First-principles data

HISS gives Cl_P in cubic GaP (net magnetization 1 μB (q = +1), 0 μB (q = 0)) (remark: one charge is never the lowest (negative U); this method missed its lab check) a transition level above valence band (+1/0) of 1.78 eV and a transition level below conduction band (+1/0) of 0.76 eV. ωB97M-V/SMD//B3LYP-D4 with no outer waters predicts that [Zr(C4H4O4)(OH)2(H2O)2] in water (distorted octahedral, singlet, ligand bound by 2 carboxyl O; ligand, in any protonation state: succinate) has an intrinsic atomic orbital charge on Zr of 1.74 e, an intrinsic atomic orbital charge on the succinate ligand of -1.25 e, a mean intrinsic atomic orbital charge per water ligand of 0.17 e, a mean intrinsic atomic orbital charge per hydroxide ligand of -0.42 e and an intrinsic atomic orbital charge on the most positive H of 0.446 e. r2SCAN+rVV10 gives the reaction O-H* + O-GaMe2* → (O)2GaMe* + CH4 (later ligand exchange; following O-H* + GaMe3 → O-GaMe2* + CH4; the grafted Ga is bonded to two O of the surface) on hydroxylated m-HfO2(001) with 7.6 bridging OH per nm² (simulation cell of area 1.06 nm²) (remark: not checked against measurements; may be largely strain) a reaction energy (to the separated products) of 0.40 eV, a reaction energy (to the adsorbed products, before desorption) of 0.14 eV and a desorption energy of the gaseous product of 0.26 eV. HSE06-D3(BJ) on r2SCAN+rVV10 geometries gives a parallel bilayer of H-WTe2 on GaS in AbbA BcB stacking (stacking written from the bottom layer up, anion sites capitalized, lattice mismatch fully accommodated by strain) (remark: not checked against measurements) an electrostatic potential step (vacuum above minus below) of -42.3 mV. LAK on r2SCAN geometries gives a Ga atom (bonded to 4 O; 3.26 Å from the defect) at interstitial H (charge -1; as a hydroxyl; nearest metals Ga at 2.4 Å, Ga at 2.4 Å, Zn at 2.6 Å, Ga at 3.2 Å and Ga at 3.3 Å) in a-InGaZnO4 obtained at a quenching rate of 3 K ps⁻¹ (remark: such values missed their lab check; a learned potential made the glass; it may ionize in a larger cell; metals trap two of the electrons, and in HSE06 such forms are almost never as stable as charge +1) a quadrupole coupling C_Q of ⁷¹Ga of -23.9 MHz. r2SCAN+rVV10 gives perovskite NaTaO3 ((110) film at +2% biaxial strain, space group Pna21) (remark: not checked against measurements) an effective coordination number of Ta of 6, a largest displacement of Ta from its ideal site of 0.05 Å and a largest displacement of O from its ideal site of 0.42 Å. ωB97M-V/SMD//B3LYP-D4 predicts that the aqueous oxidation of the Al-As bond of Al(OH)2(H2O)-AsH2 (a cluster model of AlAs) by Br2 (3 further explicit waters, etchant at 1 mol/L, multistep oxidation) (remark: this method missed its lab check; no saddle was found, so a constrained structure stands in for it; in ωB97M-V/SMD it lies below a neighboring minimum, so is no barrier from that side; includes the metal's uptake of water; the metal may hold too few waters) has a Gibbs energy of the first transition state relative to the separated reactants (As-Br forms and Br-Br breaks, 25 °C) of 3.1 kJ/mol and a Gibbs energy of the second transition state relative to the separated reactants (As-O forms, 25 °C) of -208.6 kJ/mol. r2SCAN-D4//ωB97X-D3(BJ) gives the reactant-side complex (gas-phase protolysis, W(OH)2Br3 + H2O → W(OH)3Br2 + HBr) (2S+1 = 2) (remark: not checked against measurements; strong spin-orbit coupling is left out) an enthalpy at 298 K relative to the separated reactants of -71.9 kJ/mol. r2SCAN+rVV10//rev-vdW-DF2 predicts that CHOH adsorbed on Mo(321) with an I precoverage of 5.4 nm⁻² (A = 1.11 nm²) (remark: the same calculation in rev-vdW-DF2 missed its lab check on clean surfaces) has a formation energy (against CH4(g), H2O(g) and H2(g)) of 1.80 eV and a change in adsorption energy from the clean surface (positive if weaker) of 0.77 eV. ωB97M-V/SMD//B3LYP-D4 with no outer waters predicts that the aqueous conversion of [WO3(C2H4NO2)2]²⁻ (distorted octahedral, singlet, ligand bound by 2 amine N and 1 carboxyl O) to [WO2(C2H4NO2)2(OH)2]²⁻ (octahedral, singlet, ligand bound by 2 amine N) (balanced by liquid water; ligand, in any protonation state: glycinate) (remark: not checked against measurements) has a standard Gibbs energy change at 25 °C of 31.9 kJ/mol. PBEsol on r2SCAN geometries gives an extra Y atom in amorphous Ru50Zr50 (relaxed from the largest voids, mean over sites) (remark: the same calculation in r2SCAN missed its lab check; a learned potential made the glass; single hops understate the barrier to diffusion) a barrier of the easiest single hop of 1.61 eV. PBEsol on r2SCAN geometries predicts that bismuth interstitial in amorphous Ti35Al15N50 (initially placed in the largest voids and relaxed, averaged over sites) (remark: the same calculation in r2SCAN missed its lab check; a learned potential made the glass; a lower path may be missing; the glass settled further at some sites; other atoms move most in some hops; single hops understate the barrier to diffusion) has a barrier of the easiest single hop of 2.36 eV and a solution energy at the easiest hop's saddle (against bulk Bi) of 3.97 eV. optB86b-vdW on r2SCAN geometries gives Cd_i in Ni2Si [Pnma] (remark: not checked against measurements; the whole cell distorts, so it may depend on the cell's size; it pushes an atom of Ni off its site) a solution energy (against bulk Cd) of 4.96 eV. hybrid DFT (HSE06) gives interstitial O near the interface of SiO2 on the polar faces of 4H-SiC (0.4 Å into the amorphous SiO2 from interface 2, the C face, (000-1), of 4H-SiC against SiO2, bonded to 1 C + 1 Si at charge +1, bonded to 3 Si at charge -2) (remark: one site in one model; a metastable level; this method missed its lab check; includes rebonding) a vertical level above valence band of 4H-SiC (charge -1 to -2) of 3.74 eV, a relaxation energy after the vertical transition (charge -1 to -2) of 1.01 eV, a vertical level above valence band of 4H-SiC (charge -2 to -1) of 0.58 eV, a relaxation energy after the vertical transition (charge -2 to -1) of 2.16 eV and a mass-weighted displacement ΔQ between the charge states (-1/-2) of 6.4 amu^½ Å. DFT (r2SCAN) gives an O atom (bonded to 1 In and 2 Ga at 1.81 to 2.10 Å) in non-crystalline In-Ga oxide of metal composition In:Ga = 1:5 (sample 7, generated by quenching, no defect introduced) (remark: such values missed their lab check; a learned potential made the glass) a quadrupole coupling C_Q of ¹⁷O of 4.95 MHz and a field-gradient asymmetry η of 0.26. HISS gives P_Se in 2H-WSe2 [P63/mmc] (net magnetization 1 μB (q = 0), 0 μB (q = -1)) (remark: from an extrapolated curve; such values missed their lab check) a relaxation energy (charge 0, from the geometry of charge -1) of 0.03 eV and a Huang Rhys factor (charge 0, from the geometry of charge -1) of 1.7. PBEsol on rescaled r2SCAN geometries predicts that a free-standing 0.63 nm diameter [001] nanowire of Al3Hf [I4/mmm] (D022 structure, 16 atoms per repeat, as Al12Hf4) (remark: partly reconstructed from the ideal cut) has a density of states at the Fermi level of 0.561 states/(eV atom). DFT (PBEsol) predicts that diffusion of the interstitial H along the coherent interface of C54 TiSi2(001) with O-terminated α-quartz SiO2(0001) (supercell of 1:1 surface unit cells, 0.1° in-plane rotation, -2.9% and -3.4% strain applied to SiO2, indexed with a < b < c) (remark: the same calculation in r2SCAN missed its lab check; an idealized interface) has a segregation energy from the same defect in bulk TiSi2 (negative if bound) of -0.39 eV. B3LYP-D4/C-PCM with no outer waters gives aqueous [Bi(C3H4N2)2(H2O)6]³⁺ (dodecahedral, singlet, ligand bound by 2 ring N, protonated at ring N ×2; ligand, in any protonation state: imidazole) a highest harmonic wavenumber of 3836 cm-1. HSE06 on r2SCAN geometries gives an O atom (bonded to 4 In; 3.36 Å from the defect) at an O vacancy (charge 0; the missing O was bonded to 3 In; nearest metals In at 1.7 Å, In at 2.3 Å, In at 2.5 Å, In at 3.0 Å and In at 3.2 Å) in amorphous In-Zn oxide (In:Zn = 2:1) (remark: such values missed their lab check; a learned potential made the glass; the structure isn't a minimum in HSE06) a quadrupole coupling C_Q of ¹⁷O of 2.79 MHz. harmonic transition-state theory on RPBE//rev-vdW-DF2 predicts that CH3C* → CH3* + C* on Al/Ru-terminated RuAl(110) has a log10 of the forward rate constant in s⁻¹ (200 °C) of -5.4, a log10 of the forward rate constant in s⁻¹ (300 °C) of -2.2, a log10 of the forward rate constant in s⁻¹ (400 °C) of 0.0 and a log10 of the backward rate constant in s⁻¹ (300 °C, per site at unit coverages) of 3.9. r2SCAN ΔSCF on r2SCAN+rVV10 geometries predicts that an O atom (bonded to C) of intact adsorbed CoCp(CO)2 on clean anatase-TiO2(101) slab (at a coverage of 0.86/nm²) (remark: its lab check passed, but had no case like this) has a core-level O 1s binding energy (from the vacuum level of the adsorbate-free surface, calibrated to one measured line) of 538.88 eV, a core-level O 1s binding-energy shift (relative to the substrate's own line) of 3.30 eV, an initial-state part of the O 1s shift (relative to the substrate's own line) of 1.79 eV and a final-state (screening) part of the O 1s shift (relative to the substrate's own line) of 1.51 eV. r2SCAN+rVV10 gives the reaction Si-C + HCl → Si-Cl + H-C of one molecule with one Si-C bond in a-SiOCN containing 11 at.% H (Si40O40N18C10H14 cell) (at one 1.98 Å bond picked for a low product, with the attacked Si bonded to 2 O, 1 N and 1 C, and the leaving C to 2 H and 2 Si at angles of 97°, 109° and 140° to the bond) (remark: the glass is a bond-switching model) a zero-point correction to the energy of the molecule beside the bond before it reacts (relative to the free gas and the empty glass) of 0.05 eV and a zero-point correction to the reaction energy (from the free gas and the empty glass) of 0.17 eV. DFT (PBEsol) predicts that Pca2₁ HfO2 with Sc on 3.12% and V on 3.12% of the cation sites (zero stress, single Hf30ScVO64 SQS, homogeneous polarization switching via the tetragonal phase) (remark: the same calculation in r2SCAN+rVV10 missed its lab check; real films switch at far lower fields) has an intrinsic coercive field from the path's steepest slope (forward) of 16.2 MV/cm and an intrinsic coercive field from the path's steepest slope (backward) of 15.2 MV/cm. rev-vdW-DF2//r2SCAN+rVV10 predicts that the reaction O-H* + O-Ga(OH)2* → (O)2Ga(OH)* + H2O (condensation; following O-H* + GaMe3 → O-GaMe2* + CH4 and then O-GaMe2* + H2O → O-GaMe(OH)* + CH4 and then O-GaMe(OH)* + H2O → O-Ga(OH)2* + CH4; the grafted Ga is bonded to one O and one OH of the surface) on (010)-oriented β-Ga2O3 with a hydroxylated surface, 5.8 terminal and 5.8 bridge-bonded OH per nm² (surface supercell of 1.37 nm²) (remark: not checked against measurements; a higher saddle may lie on the way; may be largely strain; the path ends above the lowest product, and the step's own rise may be far lower) has an overall barrier (largest rise from any state to a later one, desorption included) of 1.59 eV. rev-vdW-DF2 predicts that Si2H6* → SiH3SiH2* + H* on Si-terminated CoSi2(111) with 4.0 Cp nm⁻² preadsorbed (A = 1.49 nm²) (remark: the layer has a lower arrangement that the search missed) has a Si-H distance in the transition state (breaking bond) of 1.83 Å, a magnitude of the transition state's imaginary frequency (rigid slab) of 524 cm-1, a net Bader charge on the adsorbate in the transition state of -0.13 e and a zero-point correction to the forward barrier of -0.11 eV. transition-state theory with Eckart tunneling on r2SCAN-D4//ωB97X-D3(BJ) gives the gas-phase abstraction Ni(EtCp)2 + CH3 → Ni(cyclo[C(CHCH3)CHCHCHCH])(EtCp) + CH4 (remark: not checked against measurements; spin-contaminated; part of the path wasn't followed, so the barrier may be higher) a log10 of the rate constant in cm³ molecule⁻¹ s⁻¹ (100 °C, high-pressure limit) of -14.2, a log10 of the rate constant in cm³ molecule⁻¹ s⁻¹ (200 °C, high-pressure limit) of -14.1, a log10 of the rate constant in cm³ molecule⁻¹ s⁻¹ (300 °C, high-pressure limit) of -14.0 and a log10 of the rate constant in cm³ molecule⁻¹ s⁻¹ (400 °C, high-pressure limit) of -13.8. RPBE-D3//r2SCAN+rVV10 predicts that H2 on the (111) face of fluorinated bixbyite In2O3 with 3.4 bridging F/nm² (undissociated, 0.56 molecules/nm²) (remark: not checked against measurements) has an adsorption energy (negative if bound) of -0.08 eV. r2SCAN with a full core hole predicts that an O atom (neighbours Ga at 1.82 Å (which has 4 O), Ga at 1.83 Å (4 O), Zn at 2.01 Å (5 O)) in non-crystalline Ga-Zn oxide of metal composition Ga:Zn = 2:1 (pristine, quenched model 7, 1 eV broadening, energies calibrated against the measured ZnO peak) (remark: such values missed their lab check; a learned potential made the glass) has an onset of the O K-edge absorption (where the cross-section reaches 0.25 Mb) of 532.30 eV, a centroid of the O K-edge absorption (over 528 to 548 eV) of 538.79 eV, a peak energy of the O K-edge absorption (1st of 4 peaks) of 534.6 eV, a peak energy of the O K-edge absorption (2nd of 4 peaks) of 536.9 eV, a peak energy of the O K-edge absorption (3rd of 4 peaks) of 539.0 eV and a peak energy of the O K-edge absorption (4th of 4 peaks) of 544.8 eV. r2SCAN-D4//ωB97X-D3(BJ) gives the gas-phase proton-transfer reaction SiH2ClNH2 + NH3 → SiH2(NH2)2 + HCl a reaction enthalpy at 298 K of 45.9 kJ/mol. TASK predicts that a Ge vacancy near the SiO2/strained Si0.75Ge0.25(110) interface (in-plane lattice parameter of Si) (4.6 Å deep in Si0.75Ge0.25, measured from interface 2, 4-fold coordinated by Si) (remark: one site in one model; the defect moves or rebonds away from this site; the same calculation in HSE06 missed its lab check) has a transition level above valence band of Si0.75Ge0.25 (+1/-2) of 0.20 eV. transition-state theory on r2SCAN+rVV10 predicts that the reaction H2O(g) → OH* + H* (dissociative adsorption) at two neighbouring top atoms (bare C and bare C) on otherwise H-covered 4H-SiC(000-1) (0.98 nm² cell) (remark: this method missed its lab check on barriers; a lower path may exist; a spin crossing wasn't calculated) has a log10 of the rate of crossing the barrier in s⁻¹ (from the gas at 1 Torr, per free site, 1100 °C) of 1.9, a log10 of the rate of crossing the barrier in s⁻¹ (from the gas at 1 Torr, per free site, 1350 °C) of 2.3 and a log10 of the rate of crossing the barrier in s⁻¹ (from the gas at 1 Torr, per free site, 1600 °C) of 2.6.